DFT results

AM05 predicts that Zr3Ta6BC2 in C2/m (remark: doubtful: it includes the strain energy of another functional's geometry) has an energy of mixing from ZrTa2C and ZrTa2B in the Cmmm structure of -5.877 meV/atom.